LAK on r²SCAN geometries gives an O atom (of a hydroxyl; neighbours Zn at 1.96 Å (which has 4 O), Zn at 2.03 Å (5 O), In at 2.25 Å (5 O); H at 1.040 Å; 1.04 Å from the defect) at an O vacancy holding two H (charge +2; as one H on metal and a hydroxyl; the missing O was bonded to 1 In and 3 Zn; nearest metals Zn at 1.8 Å, In at 2.0 Å, Zn at 2.4 Å, Zn at 2.4 Å and In at 3.6 Å) in amorphous 5:1:6 indium-gallium-zinc oxide (remark: such values missed their lab check; a learned potential made the glass; includes a lasting rearrangement of the glass) a NQCC C_Q for ¹⁷O of -3.04 MHz and an electric-field-gradient (EFG) asymmetry η of 0.69.
r²SCAN+rVV10 predicts that trimethylsilyldimethylamine adsorbed on unpassivated copper (100) (molecularly adsorbed at 0.99 per nm²) has a surface deformation energy of 0.14 eV, an adsorbate distortion energy of 0.19 eV, an interaction energy of the strained adsorbate and surface in the distortion/interaction analysis of -1.40 eV and an E_ads,nl (nonlocal dispersion part of the adsorption energy) of -0.60 eV.
r²SCAN molecular dynamics gives the recoil ejection of H from the surface of (110)-oriented Si slab with each top Si atom singly terminated by H (single recoil event of 3.803 eV, outermost H knocked outward at 0° to the surface normal, 1 H-Si bond to the substrate, 1.25 nm² supercell at 0 K) a restoring force on H at 2.09 fs of 2.70 eV/Å, a restoring force on H at 4.69 fs of 2.43 eV/Å, a restoring force on H at 8.37 fs of 0.98 eV/Å and a restoring force on H at 13.33 fs of 0.45 eV/Å.
DFT-r2SCAN gives an O atom (bonded to 2 In and 1 Ga; 2.72 Å from the defect) at interstitial H (charge -1; as H on metal; nearest metals In at 1.8 Å, Ga at 2.1 Å, Ga at 3.1 Å, Ga at 3.4 Å and Ga at 3.7 Å) in amorphous In-Ga-O with In:Ga = 1:2 (remark: not checked against measurements; a learned potential made the glass; usually not the lowest form at this charge; without the cell's charged background, about 0.2 eV higher per unit of positive charge; with the core hole its sign may differ) an initial-state ΔBE(O 1s) vs. the O mean in the defect-free film of -0.02 eV and a change in the atom's initial-state O 1s binding energy on introducing the defect of -0.19 eV.
ωB97M-V/SMD//B3LYP-D4 predicts that the aqueous cleavage of the Si-Si bond of SiH(OH)-SiH2 in the ring SiH(OH)(SiH2)4 (a cluster model of amorphous silicon) by water (associative reaction in pure water with 3 more waters included explicitly, alternative to the lowest route found) (remark: this method missed its lab check) has a Gibbs free energy barrier at 25 °C (largest rise from the reactants or any preceding minimum) of 88.3 kJ mol⁻¹.
r²SCAN-D4//ωB97X-D3(BJ) gives the gas-phase dissociative electron attachment e⁻ + PhCOOH → C7H5O2⁻ (SMILES [O]C(=O)c1ccccc1) + H (parent molecule: benzoic acid) (remark: not checked against measurements) a thermodynamic threshold (T = 0 K) of 1.05 eV.
ωB97M-V/SMD//B3LYP-D4 with no outer waters gives the aqueous conversion of [RuO2(H2O)4]²⁺ (octahedral, triplet) to [RuO2(H2O)4]²⁺ (octahedral, singlet) (remark: not checked against measurements) a standard ΔG at 25 °C of 23.8 kJ mol⁻¹.
DFT (LDA) gives the Ruddlesden-Popper phase Ca3Ti2O7 (stress-free, space group Cmc21, the ideal Ruddlesden-Popper cell's axes a ≤ b, single domain at 0 K and fixed strain) (remark: the same calculation in r2SCAN+rVV10 missed its lab check; the cell is polar, so this may be a frozen ferroelectric's response) an effective k value along b over ±1 MV/cm of 76.1, an induced polarisation along the b axis at 1 MV/cm, in the stiffer sense of 5.67 μC/cm², an ESD at 1 MV/cm along b (stiffer bias polarity) of 2.69 J/cm³, a change in polarization on applying 1 MV/cm along the softer of the ±b directions of 7.63 μC/cm² and an energy storage density at 1 MV/cm along b, in the softer direction of 3.95 J/cm³.
DD-PBE0 on HSE06 geometries gives the Al_{Ga}–F_{i} pair in monoclinic ZnGaInO4 in P2/m (Ga and Zn ordered in rows, charge +2, spin 3/2, about C1 symmetry, nucleus: Al with 5 O at 1.82 to 1.96 Å and 1 F at 1.84 Å, part of the defect, 1.96 Å from the atom with the most spin) (remark: the isotropic part lacks core polarization) an isotropic ²⁷Al HFCC of -9.68 MHz and a ²⁷Al anisotropic hyperfine constant b (A∥ = a + 2b) of 0.65 MHz.
DFT-r2SCAN gives the Pd adatom on Pd-terminated Fe2P-type Pd2Si(11-20) (ideal cut, lowest-energy termination) (remark: not checked against measurements; this ideal face wouldn't be stable in equilibrium; the crystal distorts easily, so it may depend on the cell) an unstable-mode frequency at the saddle point, [001] hop (magnitude) of 1.3 THz.
ωB97M-V/C-PCM//B3LYP-D4 gives the aqueous cleavage of the Si-Si bond of SiH3-SiH3 (a cluster model of silicon) by water (helped by F⁻) (3 added explicit waters, c(etchant) = 1 mol/L, associative path instead of the lowest path located) (remark: this method missed its lab check) a Gibbs free energy barrier at 25 °C (largest rise from the reactants or any preceding minimum) of 94.0 kJ mol⁻¹.
a collision-limit estimate on r²SCAN-D4//PBE0-D3(BJ) gives the gas-phase reaction Ru(chd)(CO)3 → Ru(CO)3 + chd (chd: 1,3-cyclohexadiene) (remark: not checked against measurements) a log10 of an upper bound on the high-pressure rate constant in s⁻¹ at 200 °C of -9.1, a log10 of an upper bound on the high-pressure rate constant in s⁻¹ at 300 °C of -3.9 and a log10 of an upper bound on the high-pressure rate constant in s⁻¹ at 400 °C of -0.2.
ωB97M-V//PBE0-D3(BJ) predicts that the gas-phase reaction RuCpCl(CO)2 → RuCp(CO)2 + Cl (remark: not checked against measurements) has a bond dissociation enthalpy (BDE) at 298 K of 328.2 kJ mol⁻¹, a Gibbs free energy of reaction at 298 K and 1 bar of 287 kJ mol⁻¹, a Gibbs free energy of reaction at 500 K and 1 bar of 258 kJ mol⁻¹ and a Gibbs free energy of reaction at 700 K and 1 bar of 229 kJ mol⁻¹.
optB88-vdW//rev-vdW-DF2 predicts that the reaction Ru(EtCp)(dmpd)* → Ru(cyclo[C(CHCH3)CHCHCHCH])(dmpd)* + H* on Ru(0001) precovered with 7.5 NH per nm² (1.59 nm² cell, dmpd: 2,4-dimethylpentadienyl) (remark: the same calculation in rev-vdW-DF2 missed its lab check on clean surfaces' barriers; any barrier to entering the layer is left out) has a transition-state energy relative to the gas-phase reactant of -0.09 eV.
r²SCAN on r²SCAN+rVV10 geometries gives a surface Al atom (bonded to 3 O, and to Cl of the adsorbate; 0.4 Å above the adsorbate-free surface's top heavy atom; one of 3 alike) beside intact adsorbed AlCl3 on pristine (0001) facet of α-phase Al2O3 (0.73 nm⁻² coverage) an Al Bader charge (ground state) of 2.46 e and an atoms-in-molecules (AIM) charge on Al with the core vacancy present and its charge counted of 2.88 e.
r²SCAN+rVV10 predicts that MeSO3H adsorbed on bare RuO2(110) (coverage 0.85 per nm², reacted: split into CH3SO3 (on Ru) and H (on O), 1 O-H bond opened) (remark: the slab's magnetism is unchecked; the slab's magnetism is probably much exaggerated) has an E_ads,nl (nonlocal dispersion part of the adsorption energy) of -0.46 eV.
DFT-HSE06 gives the O-site N dopant in amorphous InGaZnO (In/Ga/Zn = 1/2/1) (O site, first coordination shell in the undefected structure: 2 Ga (1.84, 1.87 Å) + 1 Zn (2.33 Å)) (remark: a learned potential made the glass; not checked against measurements, and a related check on crystals missed; one site in one model) an incorporation energy of ½N2 into the O vacancy (initial charge 0, final charge -1, Fermi energy at the CBM, negative if exothermic) of 0.39 eV and an incorporation energy of ½N2 into the O vacancy (initial charge +2, final charge -1, Fermi energy at the CBM, negative if exothermic) of 0.26 eV.
ωB97X-D3(BJ) predicts that gaseous InMe2(nBu)⁺ (doublet, cation of: butyldimethylindium) has an E_ZPE of 5.247 eV.
ωB97X-D3(BJ) predicts that the gas-phase oxidative addition WCp2 + Si2H6 → W(SiH3)2Cp2 has a ΔS_rxn at 298 K and 1 bar of -197.2 J/(mol K) and a ZPE contribution to the enthalpy of reaction of 19.1 kJ mol⁻¹.
rev-vdW-DF2 predicts that an adatom of Ti on the S face on free-standing monolayer MoSSe (Janus 2H) has a most stable charge state for EF at midgap of 0.00 e.
r²SCAN+rVV10 predicts that an orthorhombic (Pca2_1) Hf0.5Zr0.5O2(001) ferroelectric capacitor with Ti-terminated TiN(111) electrodes at zero bias (8 cation planes thick, ordered alloy, rock-salt TiN strained to fit the film, abrupt single-domain model, polarization counted from cubic fluorite, polarized from bottom to top, with one O moved from the film's outermost layer into the electrode at the bottom interface, one per 79 Å², neutral cell, planes counted from the interface that the polarization points away from) (remark: not checked against measurements; an electrode reconstructed; the vacancy moved or changed its form; the defect is spread over several sites; the film became distorted at an interface) has a PDOS of cation plane 7 at the Fermi level of 0.060 per eV per cation and a PDOS of cation plane 8 at the Fermi level of 0.34 per eV per cation.
HSE06 (partly with r²SCAN force constants) + T-matrix and Boltzmann transport predicts that B on N's site in wurtzite GaN in P63mc (charge +4, B relaxed off the site, like an interstitial beside a vacancy, no free-carrier scattering, averaged over directions) (remark: the same calculation in r2SCAN missed its lab check on dopants that give free carriers; the defect's scattering is probably a little low; from a small supercell, whose images affect the defect strongly; the force constants are rough) has a lattice thermal conductivity at 300 K for a defect concentration of 1 × 10¹⁷ cm⁻³ of 236 W/m-K, a phonon heat conductivity for 1 × 10¹⁸ defects per cubic centimetre at 300 K of 215 W/m-K, a lattice thermal conductivity at 300 K for a defect concentration of 1 × 10¹⁹ cm⁻³ of 141 W/m-K and a lattice contribution to the thermal conductivity at 300 K with 1 × 10²⁰ defects per cm³ of 55.6 W/m-K.
scalar-relativistic LDA predicts that the Ru–Xe pair (neutral atoms, isolated) (spin treatment: unrestricted, state: lowest found) (remark: unlike r2SCAN's) has a difference between the numbers of majority- and minority-spin electrons at 0.5 Å of 2 and a difference between the numbers of majority- and minority-spin electrons at 2.6 Å of 2.
transition-state theory on optB88-vdW//r²SCAN+rVV10 gives (cyclopentadienyl)tris(dimethylamido)hafnium adsorbed on a full inhibitor layer of benzenethiol (bound by PhSH + NH2* → C6H5S* + NH3; 3.4 per nm²) on amorphous Si3N4 with surface densities of 4.3 NH2 and 4.3 NH per nm² (in-plane cell area 1.16 nm², pressure of the gas 10 Pa) (remark: not checked against measurements; one patch of a glass that a learned potential made; the slab has a lower form; with estimated vibrations) a log10 of the equilibrium fractional coverage of the molecular (non-dissociated) precursor state at 250 °C, ignoring its reactions of -6.5.
DFT-r2SCAN gives a free-standing [10-10] NW (diameter 0.81 nm) of hexagonal MoP in P-6m2 (Mo10P10 per period, 20 atoms in total) (remark: not checked against measurements; partly reconstructed from the ideal cut) an energy per atom relative to the bulk crystal at 0 K of 1.090 eV per atom and an excess energy per unit nominal surface area at 0 K of 2.45 J/m^2.
DFT-r2SCAN gives the 10 non-hydroxyl O atoms (those within 4 Å of the defect) at interstitial H (charge +1; as a hydroxyl; nearest metals In at 2.5 Å, In at 2.6 Å, In at 2.9 Å, In at 3.1 Å and In at 3.3 Å) in amorphous In2O3 (remark: not checked against measurements; a learned potential made the glass; the structure isn't a minimum in HSE06; without the cell's charged background, about 0.2 eV higher per unit of positive charge) a mean initial-state O 1s core-level shift (CLS) in binding energy vs. the same atoms without the defect of 0.16 eV.
LAK + defect scattering theory gives substitutional N (N_Re) in the off-centre configuration in tetragonal AlRe2 in I4/mmm (remark: not checked against measurements) a direction-averaged residual resistivity per atomic percent in the dilute limit of 35.0 μΩ cm per at.%.
HSE06 on r²SCAN geometries predicts that the γ-line for a rigid shift of 1/6[11-2] on the (111) plane of cubic C in Fd-3m (glide set, ε∥ = −2% (biaxial, in the slip plane, tension positive)) (remark: not checked against measurements) has an unstable stacking fault energy γ_usf with relaxation only normal to the slip plane of 6967 mJ/m² and a γ-surface energy at the full slip vector, atoms relaxed only perpendicular to the slip plane of 198 mJ/m².
r²SCAN + SOC predicts that alpha-BiLi (cell and coordinates from the r²SCAN meta-GGA) has a resistivity–mean free path product for transport along a, constant-λ approximation of 10.6 ×10⁻¹⁶ Ω m², a resistivity–mean free path product for transport along c, constant-λ approximation of 21.4 ×10⁻¹⁶ Ω m² and a product of bulk resistivity and electron mean free path ρ0λ (constant λ, conductivity averaged over directions) of 12.7 ×10⁻¹⁶ Ω m².
rev-vdW-DF2//r²SCAN+rVV10 gives the reaction C-H* + RuO4 → C-(RuO4·H)* at a full inhibitor layer of octylphosphonic acid (bound by OctPO3H2 + OH* → PC8H18O3* + H2O; 0.7 per nm²) on methyl-functionalized amorphous SiO2 (model of SiOCH) with 2.8 Si-CH3/nm² and 1.4 OH/nm² (lateral cell area: 1.45 nm²) (remark: not checked against measurements; an unconfirmed saddle; one patch of a glass that a learned potential made; the slab may have a lower form) an energy of the transition state with respect to the separated reactants of 0.82 eV, an activation barrier from the adsorbed state of 1.12 eV and an inhibitor-induced shift in transition-state energy (inhibited minus uninhibited surface, each at its best site) of 0.00 eV.
ωB97M-V/C-PCM//B3LYP-D4 gives Si–O bond cleavage in Si(OH)3-OB(OH)3⁻ (borosilicate glass cluster model) by H3PO4 in aqueous solution (plus 3 explicit H2O, etchant conc. 1 M, proceeding associatively) (remark: this method missed its lab check) a Gibbs energy change ΔG for forming the prereaction complex from the separated reactants at 25 °C of -21.3 kJ mol⁻¹, a first transition-state free energy referenced to the reactants at infinite separation (silicon–oxygen bond formation, 25 °C) of 21.8 kJ mol⁻¹, a ΔG(INT1, adduct) at 25 °C relative to separated reactants of 20.4 kJ mol⁻¹, a ΔG‡(TS2, H transfer) measured from the separated reactants at 25 °C of 43.1 kJ mol⁻¹, a G_rel of intermediate 2 (adduct, 25 °C, reference: reactants at infinite separation) of -5.5 kJ mol⁻¹ and a Gibbs energy ΔG at 25 °C of transition state 3 (silicon–oxygen bond cleavage accompanied by hydrogen transfer) referenced to infinitely separated reactants of 12.3 kJ mol⁻¹.
optB88-vdW//rev-vdW-DF2 gives the reaction CHCHCCHO* + O* → CHCHCCO* + OH* on Ir(111) (remark: not checked against measurements) a ΔEr (each adsorbed species calculated separately) of 0.18 eV.